Compound & System & Functional & Remark & Reaction enthalpy ΔH at T = 298 K [eV] \\
\hline
reaction Ir(acac)(CO)2(g) + 15/4 O2(g) → Ir(s) + 3 CO2(g) + 4 CO(g) + 2 H2(g) + 3/2 H2O(g) & acac: acetylacetonate & ωB97M-V with measured sublimation enthalpies & this method missed its lab check & -13.31 \\
reaction MoH2(EtCp)2(g) + 14 H2O(g) → Mo(s) + 14 CO(g) + 24 H2(g) & - & ωB97M(2) with measured sublimation enthalpies & the same calculation in ωB97M-V missed its lab check & 17.87 \\
the reaction Rh(CH2CHCH2)3(g) + 51/2 O3(g) → Rh(s) + 9 CO2(g) + 51/2 O2(g) + 15/2 H2O(g) & - & CCSD(T) with measured sublimation enthalpies & - & -96.26 \\
reaction Ru(C6H6)(tmm)(g) + 2 (CH3)3CNH2(g) → Ru(s) + 8 C2H4(g) + 2 HCN(g) & tmm: trimethylenemethane & CCSD(T) with measured sublimation enthalpies & - & 6.60 \\
reaction 2 Ni(acac)2(g) + 1/2 Si2Cl6(g) + 7/2 H2(g) → Ni2Si(s) + 4 CH3C(O)CHCCH2(g) + 3 HCl(g) + 4 H2O(g) & acac: acetylacetonate & ωB97M-V with measured sublimation enthalpies and rev-vdW-DF2's formation energy of the solid & this method missed its lab check & 6.36 \\
formation of solid CoSi$_{2}$ from gaseous Co(CO)$_{4}$ and Si$_{2}$H$_{6}$ with release of 4 CO(g) and 3 H$_{2}$(g) & - & ωB97M-V with measured sublimation enthalpies and rev-vdW-DF2's formation energy of the solid & this method missed its lab check & -1.88 \\
the reaction Ti(N(CH3)2)3Cp(g) + 2 [AlCl3]2(g) + 13/2 H2(g) → Al3Ti(s) + AlHCl2(g) + 3 CH3NCH2(g) + 5/2 C2H4(g) + 10 HCl(g) & - & ωB97M(2) with measured sublimation enthalpies and rev-vdW-DF2's formation energy of the solid & the same calculation in ωB97M-V missed its lab check & 17.10 \\
reaction IrH(PF3)4(g) + SiH3CH3(g) → IrSi(s) + 4 PF3(g) + 3/2 H2(g) + CH4(g) & - & ωB97M(2) with measured sublimation enthalpies and rev-vdW-DF2's formation energy of the solid & the same calculation in ωB97M-V missed its lab check & 1.37 \\
reaction Cu(P(CH3)3)Cp(g) + 3 AlH3(N(CH3)3)(g) → CuAl2(s) + AlCp(g) + 3 N(CH3)3(g) + P(CH3)3(g) + 9/2 H2(g) & - & ωB97M(2) with measured sublimation enthalpies and rev-vdW-DF2's formation energy of the solid & the same calculation in ωB97M-V missed its lab check & 0.88 \\
reaction 3/2 [RhCl(PF3)2]2(g) + 11/4 Si2H6(g) → Rh3Si4(s) + 6 PF3(g) + 3/2 SiCl2(g) + 33/4 H2(g) & - & ωB97M(2) with measured sublimation enthalpies and rev-vdW-DF2's formation energy of the solid & the same calculation in ωB97M-V missed its lab check & -2.97 \\
reaction Mo(CO)6(gas) + 2/3 Si3H8(gas) ⟶ MoSi2(solid) + 6 CO(gas) + 8/3 H2(gas) & - & ωB97M-V with measured sublimation enthalpies and rev-vdW-DF2's formation energy of the solid & this method missed its lab check & 0.23 \\
net deposition reaction 2PtCl$_{2}$(CO)$_{2}$(g) + 8SiHCl$_{3}$(g) = Pt$_{2}$Si(s) + 7SiCl$_{4}$(g) + 4CO(g) + 4H$_{2}$(g) & - & CCSD(T) with measured sublimation enthalpies and rev-vdW-DF2's formation energy of the solid & - & -4.75 \\
reaction 3 Ir(EtCp)(cod)(g) + 5/2 Si2H6(g) → Ir3Si5(s) + 3 cyclo[C(CHCH3)CHCHCHCH](g) + 3 CHCCCH(g) + 6 C2H2(g) + 18 H2(g) & cod: 1,5-cyclooctadiene & ωB97M-V with measured sublimation enthalpies and rev-vdW-DF2's formation energy of the solid & this method missed its lab check & 24.81 \\
the reaction TiCpCl3(g) + 4 SiH2I2(g) → TiSi2(s) + CpH(g) + 3/2 SiCl2(g) + 1/2 SiI2(g) + 7 HI(g) & - & CCSD(T) with measured sublimation enthalpies and rev-vdW-DF2's formation energy of the solid & - & 7.52 \\
the reaction RuH2(PF3)4(g) + 6 Al(C2H5)3(g) → RuAl6(s) + 4 PF3(g) + 18 C2H4(g) + 10 H2(g) & - & ωB97M-V with measured sublimation enthalpies and rev-vdW-DF2's formation energy of the solid & this method missed its lab check & 14.99 \\
reaction 4 Al(CH3CH(CH2)CH3)3(g) + 1/2 [RhCl3]2(g) → RhAl(s) + 3 Al(CH3CH(CH2)CH3)2Cl(g) + 6 CH3C(CH2)CH3(g) + 3 H2(g) & - & ωB97M(2) with measured sublimation enthalpies and rev-vdW-DF2's formation energy of the solid & the same calculation in ωB97M-V missed its lab check & -3.98 \\
reaction NbH3Cp2(g) + 4 SiH2Cl2(g) → NbSi2(s) + 2 SiCl2(g) + 5 C2H2(g) + 7/2 H2(g) + 4 HCl(g) & - & CCSD(T) with measured sublimation enthalpies and rev-vdW-DF2's formation energy of the solid & - & 14.32 \\
reaction 11 Al(CH3CH(CH2)CH3)3(g) + 2 Rh(C2H4)2Cp(g) → Rh2Al9(s) + 2 AlCp(g) + 33 CH3C(CH2)CH3(g) + 4 C2H4(g) + 33/2 H2(g) & - & CCSD(T) with measured sublimation enthalpies and rev-vdW-DF2's formation energy of the solid & - & 17.14 \\
reaction 2 Co(acac)2(g) + 9 AlH3(N(CH3)3)(g) → Co2Al9(s) + 5 N(CH3)3(g) + 4 CH3CHCH2(g) + 4 C2H4(g) + 4 HCN(g) + 8 CO(g) + 47/2 H2(g) & acac: acetylacetonate & ωB97M(2) with measured sublimation enthalpies and rev-vdW-DF2's formation energy of the solid & the same calculation in ωB97M-V missed its lab check & 14.80 \\
the reaction ScCp3(g) + 3/2 [Al(N(CH3)2)3]2(g) → Al3Sc(s) + 9 CH3NCH2(g) + 15/2 C2H2(g) + 9/2 H2(g) & - & ωB97M-V with measured sublimation enthalpies and rev-vdW-DF2's formation energy of the solid & this method missed its lab check & 31.68 \\
the reaction NiCl2(g) + H2(g) → Ni(s) + 2 HCl(g) & - & ωB97M-V with measured sublimation enthalpies & this method missed its lab check & -1.25 \\
the reaction 3 Mo((CH3)3CN)2(N(CH3)2)2(g) + SiH3CH3(g) → Mo3Si(s) + 6 CH3C(CH2)CH3(g) + 6 CH3NCH2(g) + HCN(g) + 17/2 H2(g) + 5/2 N2(g) & - & ωB97M(2) with measured sublimation enthalpies and rev-vdW-DF2's formation energy of the solid & the same calculation in ωB97M-V missed its lab check & 8.37 \\
reaction Ni(dmap)2(g) + 2 SiH4(g) → NiSi2(s) + CH3N(CH3)CH2C(CH3)O(g) + CH3CHCH2(g) + CH3NCH2(g) + 4 H2(g) + H2O(g) & dmap: 1-dimethylamino-2-propoxide & ωB97M(2) with measured sublimation enthalpies and rev-vdW-DF2's formation energy of the solid & the same calculation in ωB97M-V missed its lab check & 0.70 \\